* Sr4Zn2As2BiSb in Cm: PBEsol average nearest-neighbor distance around Bi (CN = 2) 2.690 angstrom, average nearest-neighbor distance around Sb (CN = 2) 2.637 angstrom